Computed values

Task: estimate the r2SCAN meta-GGA result for Ba2Ir2Ge2B (space group C2/m).
Answer: n(Ba 5p) per atom summed over filled states 6.0, Ba 5p-band center vs. EF (occupied states) -13.77 eV, n(Ir 5d) per atom summed over filled states 8.0, Ir 5d-band center vs. EF (occupied states) -3.37 eV, n(Ge 4s) per atom summed over filled states 1.6 and Ge 4s-band center vs. EF (occupied states) -8.73 eV

Q: What does r2SCAN meta-GGA give for ordered ScSb0.75As0.25 (space group Cmmm)?
A: The n(Sc 3d) per atom summed over filled states is 1.8, the Sc 3d-band center vs. EF (occupied states) is -2.27 eV, the n(Sb 5s) per atom summed over filled states is 1.6, the Sb 5s-band center vs. EF (occupied states) is -9.36 eV, the n(Sb 5p) per atom summed over filled states is 4.0 and the Sb 5p-band center vs. EF (occupied states) is -2.49 eV.

Q: What does r2SCAN meta-GGA give for the scandium manganese copper carbide Sc2Mn4Cu3C3 (space group C2/c)?
A: The n(C 2p) per atom summed over filled states is 3.4 and the C 2p-band center vs. EF (occupied states) is -4.51 eV.

Task: estimate the r2SCAN meta-GGA result for the Zr-Pd-Ga compound Zr4Pd7Ga6 (space group Im-3m).
Answer: n(Zr 4d) per atom summed over filled states 2.9, Zr 4d-band center vs. EF (occupied states) -2.42 eV, n(Pd 4d) per atom summed over filled states 9.2, Pd 4d-band center vs. EF (occupied states) -3.86 eV, n(Ga 4s) per atom summed over filled states 1.2 and Ga 4s-band center vs. EF (occupied states) -6.88 eV